Relaxed structures from a DFT study of an N vacancy near the interface of SiO2 on the polar faces of Al0.25Ga0.75N

They can include metastable forms and reference structures, such as a clean host or a free molecule. Learned potentials proposed many of the starting structures, and made any amorphous part.

A reaction's end (Al20Ga59H7N74O73Si33, charge +2), relaxed in r2SCAN:
266
Lattice="11.4786 0 0 -0.4415 11.4701 0 0.8757 -0.6175 24.9292" pbc="T T T"
N 8.495 7.166 0.489
N 2.303 8.825 0.453
N 4.627 11.055 0.6
N 9.406 4.149 0.693
N 3.296 5.712 0.729
N 0.16 6.44 0.709
N 5.424 7.923 0.689
N 6.243 4.889 0.754
N 10.754 9.554 0.848
N 7.792 10.312 0.85
N 1.887 0.411 0.887
N 10.375 1.124 0.934
N 7.23 1.899 0.874
N 1.036 3.392 0.853
N 4.138 2.69 0.977
Ga 8.034 5.401 1.245
Ga 10.291 7.704 1.222
Ga 4.096 9.286 1.196
Ga 6.806 0.076 1.327
Ga 3.75 0.84 1.296
Ga 11.154 4.697 1.332
Ga 1.919 7.025 1.259
Ga 7.224 8.504 1.297
Al 1.053 10.054 1.26
Al 0.591 1.655 1.445
Ga 9.02 2.386 1.399
Ga 2.785 3.975 1.418
Al 5.022 6.169 1.373
Al 9.49 10.847 1.433
Ga 5.923 3.168 1.494
N 8.044 5.451 3.248
N 10.28 7.72 3.216
N 4.113 9.217 3.223
N 1.104 9.977 3.197
N 6.792 0.087 3.3
N 3.731 0.855 3.332
N 0.625 1.649 3.321
N 11.176 4.691 3.289
N 5.013 6.218 3.284
N 1.976 7.014 3.262
N 7.166 8.483 3.261
N 9.454 10.794 3.317
N 8.981 2.406 3.356
N 5.922 3.209 3.422
N 2.809 4.003 3.368
Ga 1.922 0.316 3.824
Ga 10.325 1.124 3.923
Ga 4.133 2.688 3.901
Ga 1.029 3.44 3.938
Ga 9.398 4.213 3.918
Al 6.332 4.985 3.913
Al 3.267 5.759 3.9
Ga 0.167 6.483 3.866
Ga 8.523 7.223 3.887
Al 5.436 7.983 3.86
Al 2.386 8.758 3.872
Ga 10.785 9.495 3.856
Ga 7.675 10.267 3.908
Ga 4.605 10.993 3.856
Ga 7.223 1.871 3.958
N 1.93 0.338 5.827
N 6.336 4.981 5.82
N 3.242 5.764 5.815
N 5.423 8.033 5.787
N 2.413 8.748 5.815
N 10.789 9.518 5.818
N 10.333 1.116 5.872
N 7.202 1.84 5.908
N 4.127 2.666 5.91
N 1.001 3.448 5.882
N 9.451 4.219 5.877
N 0.193 6.457 5.854
N 8.534 7.255 5.853
N 7.632 10.315 5.883
N 4.617 11.002 5.891
Ga 3.716 0.84 6.112
Ga 2.771 3.983 6.442
Al 1.93 6.991 6.414
Al 4.144 9.244 6.446
Ga 9.445 10.783 6.443
Al 6.787 0.095 6.477
Ga 0.618 1.638 6.469
Ga 8.997 2.406 6.45
Ga 5.934 3.199 6.469
Al 11.188 4.708 6.451
Ga 8.096 5.474 6.512
Ga 5.021 6.251 6.496
Ga 10.314 7.748 6.459
Ga 7.189 8.51 6.495
Ga 1.063 10.02 6.457
N 11.199 4.677 8.342
N 1.935 6.98 8.32
N 6.76 0.126 8.388
N 0.683 1.59 8.423
N 8.989 2.39 8.378
N 5.897 3.242 8.435
N 2.804 3.947 8.386
N 10.295 7.784 8.416
N 4.182 9.226 8.377
N 1.094 10.105 8.435
N 9.462 10.777 8.389
N 8.055 5.457 8.472
N 5.069 6.245 8.506
N 7.143 8.491 8.473
H 3.624 0.852 8.558
Ga 10.309 1.11 8.988
Ga 7.234 1.925 9.047
Al 4.176 2.901 8.989
Ga 9.433 4.177 9.023
Ga 3.269 5.735 9.046
Ga 0.13 6.473 8.958
Ga 2.379 8.753 8.96
Ga 7.705 10.273 9.02
Al 1.833 0.331 9.143
Ga 1.029 3.41 9.059
Al 6.356 4.98 9.145
Ga 8.537 7.249 9.115
Ga 10.782 9.535 9.108
Ga 4.725 10.887 9.129
Al 5.449 7.984 9.173
N 4.101 2.713 10.768
N 10.322 1.125 10.886
N 9.447 4.109 10.93
N 0.164 6.498 10.879
N 2.372 8.683 10.889
N 7.715 10.3 10.932
N 2.023 0.401 11.027
N 7.27 1.926 10.991
N 1.003 3.316 10.998
N 3.207 5.724 11.028
N 4.546 11.027 11.033
N 6.326 4.933 11.1
N 8.549 7.253 11.054
N 10.852 9.595 11.103
N 5.353 8.085 11.156
Al 1.877 6.952 11.253
Ga 11.2 4.685 11.54
Ga 6.839 0.127 11.553
Ga 3.837 1.02 11.585
Al 0.556 1.555 11.598
Al 9.046 2.381 11.574
Ga 5.843 3.091 11.608
Ga 9.454 10.843 11.593
Ga 2.747 3.903 11.671
Ga 8.179 5.416 11.673
Ga 7.234 8.543 11.707
Al 3.949 9.324 11.705
Ga 1.199 10.05 11.659
Ga 4.985 6.214 11.822
Ga 10.341 7.746 11.77
O 5.035 1.942 13.018
O 2.656 9.806 13.118
O 11.722 0.909 13.188
H 2.862 3.742 13.176
O 6.943 -0.069 13.313
O 9.336 2.118 13.255
O 11.417 5.149 13.271
H 10.549 7.869 13.282
O 8.724 5.246 13.371
O 7.523 8.911 13.47
O 4.991 6.003 13.631
O 9.087 11.026 13.74
Si 10.309 1.066 13.987
Si 7.497 10.399 14.073
Si 10.106 5.232 14.203
O 3.259 7.691 14.508
Si 5.185 2.261 14.65
O 6.378 3.388 14.724
Si 2.999 9.272 14.69
Si 4.117 6.358 14.948
O 4.409 10.011 14.89
O 3.715 2.726 15.124
O 10.159 3.978 15.207
O 2.971 5.233 15.224
O 10.109 6.545 15.177
O 10.636 1.442 15.513
O 5.579 0.996 15.551
O 6.908 10.473 15.584
O 1.147 3.23 15.686
Si 2.676 3.754 15.829
O 7.748 5.595 15.848
O 1.907 9.519 15.84
Si 5.353 10.899 15.869
Si 11.063 2.947 16.031
Si 7.108 4.084 16.027
O 5.001 6.625 16.314
Si 8.942 6.668 16.279
O 8.645 8.268 16.501
O 10.937 9.642 16.64
O 8.111 3.021 16.716
O 5.882 4.3 17.068
Si 0.973 9.376 17.186
Si 9.486 9.387 17.345
O 4.829 10.555 17.344
O 2.974 3.785 17.389
O 10.595 3.067 17.582
Si 5.561 5.786 17.634
O 8.635 10.746 17.61
O 9.447 6.167 17.733
O 1.077 7.913 17.916
Si 9.031 2.97 18.068
O 1.441 10.518 18.255
O 6.898 6.289 18.45
O 4.373 5.645 18.708
Si 3.126 4.606 18.754
O 9.883 8.904 18.844
Si 8.468 0.028 18.938
O 8.84 1.587 18.854
Si 8.399 5.781 18.911
Si 4.915 10.996 18.905
O 1.815 5.523 18.988
O 6.895 -0.115 19.124
O 4.494 0.885 19.132
O 8.531 4.166 19.054
Si 1.37 7.049 19.287
Si 1.684 -0.378 19.778
O 3.408 3.429 19.811
O 4.44 9.712 19.791
O 2.098 1.174 19.971
O 2.585 7.801 20.04
Si 3.582 1.849 20.086
Si 9.947 9.835 20.183
O 11.188 10.86 20.197
O 8.874 6.496 20.276
O 11.553 6.877 20.266
O 8.653 10.783 20.254
Si 3.26 9.1 20.723
O 2.146 10.268 20.836
Si 10.162 7.118 21.043
O 10.018 8.71 21.324
O 4.322 1.89 21.523
O 5.797 -0.25 22.073
O 3.647 8.665 22.251
Si 5.25 1.159 22.597
O 10.094 6.444 22.552
O 5.35 4.172 23.242
O 1.552 7.309 23.25
O 6.149 8.632 23.168
O 11.487 4.263 23.293
O 6.446 1.927 23.392
O 10.192 1.902 23.398
O 8.786 4.103 23.397
O 2.752 4.69 23.358
O 7.395 6.239 23.398
O 1.559 0.879 23.523
O 4.678 6.601 23.545
Si 2.702 8.371 23.548
Ga 6.028 10.373 23.502
O 8.212 -0.567 23.589
O 8.729 8.314 23.581
O 10.35 10.333 23.626
Ga 7.023 3.712 23.717
Ga 1.189 5.568 23.668
Si 8.956 6.726 23.669
O 2.003 9.852 23.709
O 4.15 0.632 23.758
Si 10.213 3.45 23.797
Si 4.205 5.067 23.847
Si 6.152 7.226 23.833
Ga 11.287 0.58 23.867
Si 2.728 -0.062 24.044
Si 8.875 9.842 23.999
H 8.068 1.261 24.776
H 1.941 2.768 24.755
H 11.57 9.031 24.755
H 5.114 2.112 24.89

A reaction's end (Al20Ga59H7N74O73Si33, charge +2), relaxed in r2SCAN:
266
Lattice="11.4786 0 0 -0.4415 11.4701 0 0.8757 -0.6175 24.9292" pbc="T T T"
N 2.283 8.812 0.448
N 8.473 7.152 0.488
N 4.604 11.038 0.585
N 9.385 4.133 0.686
N 3.278 5.691 0.721
N 0.143 6.422 0.696
N 5.402 7.905 0.684
N 6.222 4.868 0.752
N 10.735 9.535 0.843
N 7.76 10.297 0.844
N 1.862 0.392 0.872
N 10.356 1.112 0.937
N 7.204 1.88 0.873
N 1.018 3.37 0.853
N 4.116 2.671 0.962
Ga 8.012 5.383 1.241
Ga 10.272 7.683 1.213
Ga 4.077 9.273 1.197
Ga 6.772 0.059 1.334
Ga 3.726 0.822 1.291
Ga 11.137 4.677 1.322
Ga 1.902 7.005 1.251
Ga 7.198 8.488 1.294
Al 1.034 10.04 1.262
Ga 8.993 2.37 1.394
Ga 2.77 3.951 1.419
Al 5.001 6.15 1.37
Al 9.464 10.83 1.416
Al 0.576 1.632 1.453
Ga 5.892 3.147 1.499
N 8.014 5.424 3.242
N 10.255 7.691 3.202
N 4.089 9.201 3.22
N 1.083 9.957 3.2
N 6.754 0.065 3.303
N 3.707 0.828 3.295
N 0.611 1.618 3.33
N 8.95 2.382 3.349
N 11.154 4.664 3.28
N 4.987 6.194 3.282
N 1.956 6.982 3.254
N 7.138 8.46 3.255
N 9.421 10.768 3.3
N 5.886 3.18 3.426
N 2.795 3.967 3.368
Ga 10.756 9.471 3.829
Ga 1.931 0.297 3.851
Ga 10.298 1.097 3.9
Ga 4.102 2.625 3.93
Ga 1.014 3.417 3.93
Ga 9.374 4.188 3.904
Al 6.301 4.955 3.911
Al 3.245 5.721 3.898
Ga 0.146 6.457 3.854
Ga 8.495 7.198 3.871
Al 5.405 7.963 3.853
Al 2.366 8.727 3.861
Ga 7.64 10.247 3.896
Ga 4.557 10.988 3.886
Ga 7.19 1.848 3.956
N 1.922 0.305 5.847
N 10.293 1.086 5.847
N 6.305 4.95 5.822
N 3.217 5.717 5.818
N 0.169 6.425 5.845
N 8.502 7.223 5.836
N 5.39 8.004 5.78
N 2.391 8.7 5.801
N 10.746 9.48 5.787
N 7.168 1.816 5.91
N 4.097 2.609 5.922
N 0.984 3.424 5.875
N 9.427 4.192 5.864
N 7.596 10.288 5.873
N 4.58 10.979 5.893
Ga 3.69 0.797 6.413
Ga 0.58 1.609 6.419
Ga 8.964 2.38 6.426
Al 11.165 4.674 6.436
Al 1.908 6.946 6.405
Ga 10.282 7.712 6.432
Al 4.116 9.223 6.443
Ga 1.026 9.965 6.401
Ga 9.411 10.751 6.412
Al 6.748 0.066 6.474
Ga 5.889 3.169 6.475
Ga 2.761 3.929 6.454
Ga 8.07 5.443 6.492
Ga 4.99 6.226 6.488
Ga 7.156 8.479 6.472
N 11.175 4.634 8.331
N 1.918 6.916 8.32
N 6.707 0.097 8.393
N 0.62 1.559 8.368
N 8.958 2.37 8.357
N 2.804 3.865 8.418
N 10.257 7.733 8.39
N 7.108 8.454 8.45
N 4.142 9.234 8.378
N 1.025 10.002 8.37
N 9.416 10.738 8.36
N 5.857 3.223 8.46
N 8.031 5.426 8.455
N 5.037 6.237 8.502
Al 1.791 0.255 8.94
Ga 10.261 1.071 8.941
Ga 0.1 6.432 8.929
Ga 2.357 8.708 8.916
Ga 7.204 1.894 9.003
Al 4.149 2.741 9.008
Ga 1.005 3.36 9.029
Ga 9.406 4.148 9.005
Ga 3.26 5.665 9.037
Ga 7.639 10.244 8.964
Ga 4.465 11.075 8.99
Al 6.326 4.974 9.11
Ga 8.5 7.22 9.087
Al 5.403 8.002 9.148
Ga 10.73 9.484 9.06
N 1.749 0.276 10.836
N 10.232 1.09 10.846
N 4.119 2.63 10.846
N 9.426 4.086 10.924
N 0.139 6.457 10.853
N 2.353 8.635 10.863
N 7.73 10.228 10.884
N 7.246 1.903 10.966
N 0.981 3.261 10.979
N 3.193 5.659 11.038
N 8.534 7.234 11.032
N 4.548 10.995 11.043
H 2.612 0.765 11.055
N 6.338 4.981 11.079
N 5.327 8.069 11.144
N 10.814 9.539 11.066
Al 1.859 6.896 11.204
Ga 6.921 0.052 11.461
Al 0.437 1.526 11.528
Ga 11.189 4.652 11.526
Al 9.013 2.361 11.556
Ga 5.933 3.195 11.564
Ga 1.148 9.954 11.611
Ga 9.445 10.797 11.556
Ga 2.717 3.841 11.693
Ga 8.201 5.422 11.672
Ga 10.321 7.708 11.743
Ga 7.211 8.503 11.688
Al 3.923 9.296 11.673
Ga 4.959 6.219 11.815
Ga 4.42 1.084 11.877
O 11.697 0.88 13.132
O 5.263 2.119 13.139
O 2.623 9.798 13.087
O 6.925 -0.077 13.244
O 9.335 2.126 13.239
H 2.811 3.652 13.199
O 11.448 5.139 13.25
H 10.544 7.841 13.252
O 8.766 5.297 13.374
O 7.501 8.91 13.446
O 5.015 6.011 13.626
O 9.062 11.032 13.729
Si 10.305 1.065 13.965
Si 7.473 10.402 14.039
Si 10.152 5.258 14.202
O 3.423 7.803 14.55
Si 3.009 9.354 14.683
Si 5.316 2.405 14.785
O 6.489 3.523 14.811
O 4.319 10.267 14.867
Si 4.184 6.407 14.96
O 3.815 2.831 15.168
O 10.206 4.001 15.206
O 2.989 5.321 15.214
O 10.189 6.568 15.187
O 10.687 1.466 15.475
O 6.882 10.483 15.546
O 5.714 1.115 15.639
O 1.21 3.258 15.665
Si 2.717 3.839 15.831
O 1.905 9.533 15.831
O 7.84 5.659 15.905
Si 5.364 10.988 15.885
Si 11.123 2.964 16.01
Si 7.221 4.159 16.123
O 5.078 6.613 16.329
Si 9.039 6.727 16.304
O 8.708 8.322 16.493
O 10.962 9.719 16.662
O 8.211 3.059 16.76
O 5.995 4.328 17.173
Si 0.994 9.416 17.197
O 3.014 3.886 17.388
Si 9.513 9.449 17.36
O 4.865 10.593 17.352
O 10.691 3.071 17.575
O 8.639 10.794 17.617
Si 5.63 5.824 17.685
O 9.534 6.249 17.768
O 1.081 7.951 17.924
Si 9.138 3.004 18.103
O 1.486 10.552 18.261
O 6.971 6.342 18.485
O 4.427 5.703 18.743
Si 3.171 4.67 18.775
Si 5.39 -0.427 18.917
O 8.925 1.628 18.896
Si 8.479 5.837 18.935
O 9.901 8.952 18.855
Si 8.503 0.079 18.962
O 1.86 5.581 19.013
O 6.924 -0.032 19.131
O 4.511 0.925 19.122
O 8.649 4.223 19.067
Si 1.395 7.102 19.301
Si 1.716 -0.332 19.779
O 3.446 3.47 19.804
O 4.481 9.756 19.8
O 2.113 1.227 19.949
O 2.61 7.875 20.028
Si 3.602 1.889 20.082
Si 9.978 9.872 20.201
O 11.222 10.894 20.196
O 8.918 6.547 20.308
O 11.591 6.918 20.291
O 8.678 10.815 20.27
Si 3.294 9.155 20.736
O 2.193 10.338 20.843
Si 10.206 7.158 21.081
O 10.065 8.752 21.344
O 4.329 1.905 21.521
O 5.784 -0.256 22.069
O 3.653 8.686 22.258
Si 5.236 1.15 22.598
O 10.119 6.462 22.578
O 5.343 4.168 23.23
O 1.563 7.287 23.225
O 6.142 8.617 23.16
O 11.473 4.247 23.284
O 2.74 4.669 23.345
O 6.431 1.915 23.396
O 10.17 1.89 23.391
O 8.772 4.099 23.387
O 7.386 6.23 23.392
O 1.536 0.863 23.505
O 4.661 6.59 23.537
Si 2.694 8.362 23.544
Ga 6.006 10.357 23.502
O 8.19 -0.578 23.572
O 8.717 8.306 23.569
O 10.328 10.326 23.645
O 4.123 0.618 23.739
Ga 7.01 3.699 23.72
Ga 1.179 5.551 23.659
Si 8.945 6.719 23.671
O 1.975 9.835 23.694
Si 10.196 3.439 23.792
Si 4.191 5.051 23.839
Si 6.136 7.212 23.828
Ga 11.267 0.574 23.873
Si 2.702 -0.079 24.032
Si 8.848 9.833 23.997
H 8.035 1.24 24.775
H 1.926 2.738 24.755
H 11.558 9.014 24.751
H 5.096 2.099 24.877

A reaction's end (Al20Ga59H7N74O73Si33, charge +2), relaxed in HSE06:
266
Lattice="11.4786 0 0 -0.4415 11.4701 0 0.8757 -0.6175 24.9292" pbc="T T T"
N 8.501 7.173 0.494
N 2.313 8.828 0.464
N 4.632 11.061 0.618
N 9.412 4.155 0.704
N 3.303 5.714 0.737
N 0.169 6.443 0.722
N 5.43 7.928 0.703
N 6.247 4.892 0.762
N 1.897 0.413 0.904
N 10.377 1.13 0.947
N 7.235 1.904 0.888
N 1.043 3.395 0.866
N 10.762 9.558 0.858
N 7.796 10.313 0.868
N 4.144 2.69 0.989
Ga 8.038 5.407 1.246
Ga 10.299 7.708 1.229
Ga 4.102 9.29 1.206
Ga 6.812 0.08 1.339
Ga 3.758 0.843 1.317
Ga 11.16 4.7 1.341
Ga 1.927 7.029 1.267
Ga 7.229 8.504 1.304
Al 1.061 10.056 1.266
Ga 9.024 2.393 1.409
Ga 2.793 3.977 1.425
Al 5.028 6.172 1.379
Al 9.498 10.852 1.44
Al 0.595 1.657 1.454
Ga 5.926 3.174 1.504
N 8.048 5.454 3.249
N 10.283 7.722 3.22
N 4.118 9.22 3.229
N 1.109 9.978 3.204
N 6.796 0.09 3.31
N 3.737 0.858 3.348
N 0.63 1.651 3.329
N 11.179 4.694 3.296
N 5.016 6.22 3.289
N 1.98 7.017 3.267
N 7.17 8.485 3.267
N 9.459 10.796 3.324
N 8.985 2.409 3.363
N 5.926 3.211 3.43
N 2.814 4.007 3.374
Ga 1.926 0.317 3.827
Ga 10.329 1.126 3.923
Ga 4.138 2.694 3.908
Ga 1.033 3.444 3.94
Ga 9.401 4.217 3.921
Al 6.337 4.988 3.914
Al 3.271 5.762 3.903
Ga 0.172 6.486 3.868
Ga 8.526 7.225 3.89
Al 5.439 7.985 3.862
Al 2.392 8.759 3.876
Ga 10.79 9.495 3.856
Ga 7.679 10.269 3.909
Ga 4.611 10.993 3.864
Ga 7.227 1.874 3.962
N 1.934 0.339 5.828
N 6.339 4.983 5.82
N 3.245 5.765 5.817
N 5.428 8.033 5.786
N 2.416 8.75 5.818
N 10.792 9.519 5.817
N 10.336 1.117 5.872
N 7.205 1.842 5.91
N 4.13 2.666 5.915
N 1.005 3.449 5.882
N 9.453 4.221 5.878
N 0.196 6.459 5.855
N 8.537 7.257 5.854
N 7.636 10.316 5.883
N 4.619 11.003 5.894
Ga 3.719 0.84 6.111
Ga 9.001 2.407 6.447
Ga 2.773 3.984 6.439
Al 11.192 4.708 6.448
Al 1.933 6.991 6.411
Al 4.149 9.244 6.442
Ga 9.449 10.784 6.439
Al 6.791 0.095 6.475
Ga 0.622 1.638 6.466
Ga 5.936 3.201 6.466
Ga 8.098 5.477 6.509
Ga 5.025 6.253 6.491
Ga 10.316 7.75 6.457
Ga 7.191 8.512 6.492
Ga 1.065 10.023 6.453
N 11.2 4.675 8.338
N 1.937 6.982 8.318
N 6.76 0.126 8.384
N 0.685 1.589 8.419
N 8.991 2.39 8.373
N 5.901 3.246 8.43
N 2.805 3.95 8.382
N 10.295 7.784 8.411
N 4.184 9.225 8.37
N 1.092 10.104 8.429
N 9.463 10.776 8.384
H 3.628 0.834 8.541
N 8.057 5.458 8.467
N 5.071 6.246 8.497
N 7.144 8.492 8.467
Ga 0.129 6.472 8.945
Ga 2.382 8.757 8.946
Ga 10.31 1.109 8.978
Ga 7.235 1.925 9.037
Al 4.182 2.916 8.982
Ga 9.433 4.176 9.013
Ga 3.273 5.738 9.034
Ga 7.705 10.274 9.01
Al 1.827 0.328 9.139
Ga 1.03 3.409 9.051
Al 6.359 4.984 9.141
Ga 8.536 7.25 9.108
Ga 10.782 9.534 9.102
Ga 4.725 10.885 9.117
Al 5.45 7.984 9.165
N 4.102 2.711 10.755
N 10.32 1.122 10.873
N 9.445 4.111 10.918
N 0.165 6.496 10.866
N 2.371 8.685 10.873
N 7.716 10.302 10.921
N 2.025 0.399 11.021
N 7.268 1.925 10.979
N 1.001 3.316 10.989
N 3.208 5.726 11.012
N 8.547 7.252 11.046
N 4.543 11.027 11.019
N 6.322 4.934 11.094
N 5.352 8.085 11.145
N 10.853 9.597 11.095
Al 1.878 6.953 11.22
Ga 6.839 0.126 11.538
Ga 11.197 4.685 11.532
Ga 3.837 1.02 11.567
Al 0.552 1.553 11.582
Al 9.047 2.382 11.555
Ga 5.843 3.09 11.593
Ga 1.199 10.047 11.648
Ga 9.454 10.843 11.585
Ga 2.745 3.906 11.653
Ga 8.177 5.415 11.663
Ga 7.234 8.547 11.692
Al 3.947 9.322 11.688
Ga 4.98 6.218 11.813
Ga 10.343 7.744 11.755
O 5.028 1.957 13.007
O 2.658 9.777 13.11
O 11.715 0.902 13.167
O 9.34 2.123 13.233
H 2.87 3.743 13.162
O 6.929 -0.072 13.295
O 11.395 5.157 13.258
H 10.555 7.864 13.272
O 8.713 5.237 13.362
O 7.52 8.921 13.452
O 4.971 6.026 13.623
O 9.073 11.036 13.714
Si 10.305 1.069 13.964
Si 7.486 10.406 14.054
Si 10.091 5.23 14.195
O 3.247 7.685 14.547
Si 5.172 2.258 14.642
O 6.361 3.384 14.736
Si 2.987 9.264 14.692
O 4.387 10.01 14.902
Si 4.109 6.352 14.951
O 3.702 2.716 15.117
O 10.163 3.979 15.199
O 2.97 5.219 15.212
O 10.084 6.541 15.169
O 5.565 0.989 15.532
O 10.636 1.443 15.488
O 6.898 10.477 15.563
O 1.143 3.223 15.686
Si 2.669 3.747 15.823
O 7.733 5.582 15.849
O 1.88 9.52 15.827
Si 5.345 10.898 15.861
Si 11.059 2.942 16.018
Si 7.098 4.073 16.034
O 4.997 6.594 16.318
Si 8.925 6.654 16.278
O 8.631 8.252 16.51
O 10.919 9.627 16.641
O 8.11 3.015 16.712
O 5.885 4.28 17.086
Si 0.958 9.371 17.178
Si 9.47 9.372 17.347
O 4.846 10.564 17.345
O 2.968 3.788 17.382
O 10.59 3.049 17.569
Si 5.557 5.766 17.642
O 8.614 10.726 17.613
O 9.434 6.149 17.726
O 1.076 7.915 17.918
Si 9.03 2.957 18.06
O 1.421 10.519 18.241
O 6.894 6.269 18.457
O 4.37 5.627 18.714
O 8.835 1.574 18.841
Si 3.118 4.597 18.752
O 9.872 8.898 18.845
Si 8.462 0.018 18.938
Si 8.396 5.762 18.909
Si 4.917 10.993 18.907
O 1.811 5.519 18.985
O 6.893 -0.122 19.145
O 4.494 0.878 19.134
O 8.536 4.15 19.052
Si 1.369 7.044 19.283
Si 1.676 -0.39 19.766
O 3.39 3.413 19.801
O 4.434 9.71 19.79
O 2.101 1.155 19.973
O 2.591 7.785 20.032
Si 3.58 1.838 20.085
Si 9.942 9.831 20.178
O 11.184 10.85 20.191
O 8.88 6.48 20.268
O 11.554 6.88 20.266
O 8.655 10.784 20.252
Si 3.255 9.087 20.715
O 2.131 10.241 20.815
Si 10.158 7.115 21.036
O 10.008 8.705 21.316
O 4.322 1.888 21.519
O 5.802 -0.236 22.1
O 3.638 8.66 22.245
O 10.081 6.454 22.549
Si 5.245 1.171 22.605
O 5.366 4.21 23.238
O 6.142 8.642 23.195
O 11.485 4.284 23.308
O 1.564 7.313 23.275
O 10.21 1.916 23.41
O 6.428 1.95 23.403
O 8.79 4.109 23.416
O 2.765 4.697 23.371
O 7.397 6.252 23.411
Ga 6.034 10.383 23.52
O 8.216 -0.562 23.62
O 1.563 0.875 23.555
O 4.676 6.62 23.568
O 8.727 8.324 23.594
Si 2.716 8.372 23.558
Ga 7.026 3.723 23.723
Ga 1.204 5.571 23.682
Si 8.956 6.736 23.675
O 2.029 9.856 23.727
O 10.35 10.337 23.657
O 4.148 0.648 23.767
Si 10.219 3.462 23.81
Ga 11.288 0.585 23.881
Si 4.215 5.081 23.856
Si 6.154 7.234 23.85
Si 8.877 9.846 24.023
Si 2.738 -0.059 24.064
H 8.074 1.262 24.793
H 1.946 2.76 24.771
H 11.578 9.041 24.768
H 5.123 2.1 24.904
